## Au1 K1 P1 Rb1 (Amm2), substitutional tin impurity at the phosphorus site (4-fold site), 1-in-8 replacement
MGGAC results
net spin moment of the cell: 1.001 μB
largest spin moment on one atom: 0.257 μB

## sodium metathioborate (R-3c), substitutional lead impurity at the sodium site, 8.33% Pb doping
r2SCAN results
net spin moment of the cell: 1 μB
largest spin moment on one atom: 0.106 μB

## Al1 O6 Sc3 (R-3), substitutional bromine impurity at the oxygen site (site 2 of 2), 1-in-24 replacement
r2SCAN+rVV10 results
net spin moment of the cell: 1 μB
largest spin moment on one atom: 0.202 μB

## gamma-tellurium dioxide, substitutional bromine impurity at the oxygen site (next to 1 Te), 1-in-16 replacement
LDA results
net spin moment of the cell: 1 μB
largest spin moment on one atom: 0.295 μB

## Ag2O3 (Fdd2), Pd substituting for Ag, 1 in 12
PBEsol results
net spin moment of the cell: 1 μB
largest spin moment on one atom: 0.344 μB

## Ga2 S1 Se1, neutral gallium vacancy defect (next to 1 Ga, 2 S and 1 Se) in a sheet, simulation box of 32 atoms
r2SCAN+D3(BJ)-ATM results
net spin moment of the cell: 1 μB
largest spin moment on one atom: 0.127 μB

## strontium dialuminate (C2/c), substitutional hafnium impurity at the strontium site, 1-in-4 replacement
HSE06 results
remark: doubtful
net spin moment of the cell: 0.500 μB

## Ag1 La1 Se1 Te1 (P2<sub>1</sub>/c), substitutional cobalt impurity at the silver site, 12.5% Co doping
mTASK results
net spin moment of the cell: 1.999 μB
largest spin moment on one atom: 2.037 μB

## Fe3Nb3SO11 (P1), middle pair
PBEsol results
remark: not the ground state
net spin moment of the cell: 28 μB
largest spin moment on one atom: 3.810 μB

## 4H-zinc sulfide, substitutional nickel impurity at the zinc site (site 2 of 2), 1-in-16 replacement
PBEsol results
net spin moment of the cell: 2 μB
largest spin moment on one atom: 1.178 μB

## Al2 Bi1 La1 O6 (R3), substitutional tin impurity at the bismuth site, 1-in-4 replacement
PBEsol results
net spin moment of the cell: 1 μB
largest spin moment on one atom: 0.225 μB

## Mo1 O7 Se1 Zn2 (P2<sub>1</sub>), substitutional arsenic impurity at the oxygen site (site 6 of 7), 1-in-28 replacement
r2SCAN results
net spin moment of the cell: 1 μB
largest spin moment on one atom: 0.389 μB

## Br2 Cl1 H1 K4 (P2/m), substitutional selenium impurity at the chlorine site, 1-in-4 replacement
PBEsol results
net spin moment of the cell: 1 μB

## Cd1 Na2 O4 Pb1 (P2/m), neutral sodium vacancy defect (site 1 of 2), simulation box of 32 atoms
r2SCAN results
net spin moment of the cell: 1 μB
largest spin moment on one atom: 0.145 μB

## F6 Sc1 V1 (Fm-3m), neutral scandium-on-vanadium antisite, simulation box of 32 atoms
r2SCAN results
net spin moment of the cell: 6 μB
largest spin moment on one atom: 1.641 μB

## NaYCoWO6 (P21), neutral Y vacancy, 40-atom cell
LDA results
net spin moment of the cell: 14.98 μB
largest spin moment on one atom: 2.814 μB

## Cd2Mn3O8 (C2/m), S substituting for O (site 1 of 3), 1 in 16
r2SCAN results
remark: not the ground state
net spin moment of the cell: 18 μB
largest spin moment on one atom: 2.729 μB

## Sr2Zn2Sb2O (P63/mmc), B substituting for Zn, 1 in 12
PBEsol results
remark: doubtful
net spin moment of the cell: 0.215 μB
largest spin moment on one atom: 0.008 μB

## Al6 As1 N1 P4 (Pm), neutral aluminum vacancy defect (site 4 of 6), simulation box of 48 atoms
r2SCAN results
remark: doubtful: the moment doesn't fit the electron count, so bands are partly filled on this k-mesh
net spin moment of the cell: 1.963 μB
largest spin moment on one atom: 0.374 μB

## Bi2 S1 Te2 (P-1), neutral tellurium-on-bismuth antisite (6-fold site), simulation box of 30 atoms
WC results
remark: doubtful
net spin moment of the cell: 0.006 μB
largest spin moment on one atom: 0.001 μB

## Cd3 Cs1 Li1 O4 (Cm), neutral cadmium vacancy defect (site 1 of 3), simulation box of 27 atoms
r2SCAN results
net spin moment of the cell: 2 μB
largest spin moment on one atom: 0.798 μB

## vanadium(III) oxyfluoride (P4<sub>1</sub>2<sub>1</sub>2), neutral interstitial lithium atom, simulation box of 24 atoms
r2SCAN results
net spin moment of the cell: 17 μB
largest spin moment on one atom: 1.784 μB

## Ca1 Ni1 O8 Sc4 (R3m), neutral nickel vacancy defect, simulation box of 56 atoms
r2SCAN results
net spin moment of the cell: 4 μB
largest spin moment on one atom: 1.660 μB

## Al4 As1 In1 Sb4 (R3m), neutral aluminum-on-arsenic antisite, simulation box of 70 atoms
r2SCAN results
remark: doubtful: the moment doesn't fit the electron count, so bands are partly filled on this k-mesh
net spin moment of the cell: 1 μB
largest spin moment on one atom: 0.176 μB